{"compound": "O vacancy with added 2 F near the interface of SiO2 on Si0.75Ge0.25(110) strained to Si", "system": "d_int = 0.3 Å (in a-SiO2, from interface #1)", "method": "HISS", "remark": "one site in one model; shallow levels aren't counted", "stable charge state across the Si0.75Ge0.25 band gap [e]": 0.00}